Calculated properties

| Compound | Case | Functional | Remark | Core-level Au 4f binding-energy shift (relative to Au on Si's site at charge -1) [eV] |
|---|---|---|---|---|
| silicon | Li–Au complex (Li_i–Au_Si), charge -2, atom: Au with 4 Si at 2.33 to 2.40 Å and 1 Li at 2.40 Å, part of the defect | PBEsol ΔSCF on r2SCAN geometries | such values missed their lab check, which had only other elements; the reference defect: the ground state's spin is unsure; one k-point can split like atoms by about 0.3 eV; the frozen core may make Au's shifts too large; less sure, as charge may have moved towards the hole | -0.73 |